Sb at the bcc Mo Σ13 (431)[-111] symmetric tilt boundary, Mo substitutional site, 2.9 Å off the boundary plane, 1 solute/1.01 nm²
functional: r2SCAN
remark: this method missed its lab check
energy of the segregated solute minus that of the solute on a substitutional site in bulk Mo: -0.08 eV